DFT results

According to r²SCAN+D3(BJ), Al3InTeSe3 [Cm] has an E_f of -0.67 eV per atom.
At the PET-OMat-S+D3(BJ) (machine-learned potential) level, cesium selenide (Cs2Se) [Fm-3m] shows an E_f of -1.11 eV per atom.
According to DFT-PBEsol, Ga2AgTi [P4/mmm] (on the lattice of ZrAgGa2) has a lowest q = 0 optical phonon frequency ν_opt (minus sign if imaginary) of 88.98 1/cm.
According to hybrid DFT (HSE06), K3Rb2CsTeS2Se3 [P1] has a calculated E_gap of 1.84 eV.
According to DFT (r2SCAN), cuprite (cuprous oxide) (+1% biaxial strain in the (110) plane) has a lowest q = 0 optical phonon frequency ν_opt (minus sign if imaginary) of 70.06 1/cm.
According to DFT-PBEsol, IrRbCs2H6 [Fm-3m] has a volume of 17.2 Å³/atom.
At the hybrid DFT (HSE06) level, GaInZn4Sr2Ge2 [Amm2] shows a lowest q = 0 optical phonon frequency ν_opt (minus sign if imaginary) of 63.01 1/cm.
According to rMS-RPBEl, Cs2PoCl6 [Fm-3m] has a hole eff. mass (directional harmonic avg.) of 5.005 m_e.